HISS predicts that orthorhombic Mg5Ag6Pb (space group Immm, no. 71) has a computed band gap of 0.0 eV.
r2SCAN-L predicts that tetragonal PbMg4S3Se2 (space group I4mm, no. 107) has a hole mass (harmonic mean over directions) of 1.061 m_e.